Simulation summary

Rh5Ga4Sn (P4/mmm)
functional: r2SCAN
11 component of the elastic stiffness tensor in Voigt notation: 317 GPa
12 component of the elastic stiffness tensor in Voigt notation: 128 GPa
13 component of the elastic stiffness tensor in Voigt notation: 148 GPa
33 component of the elastic stiffness tensor in Voigt notation: 293 GPa
44 component of the elastic stiffness tensor in Voigt notation: 41.7 GPa
66 component of the elastic stiffness tensor in Voigt notation: 60.4 GPa

NaSrP₃O₉ (P-1)
functional: r2SCAN
24 component of the elastic stiffness tensor in Voigt notation: -2.2 GPa
25 component of the elastic stiffness tensor in Voigt notation: 2.1 GPa
26 component of the elastic stiffness tensor in Voigt notation: 1.6 GPa
34 component of the elastic stiffness tensor in Voigt notation: -0.2 GPa
35 component of the elastic stiffness tensor in Voigt notation: 8.6 GPa
36 component of the elastic stiffness tensor in Voigt notation: 4.0 GPa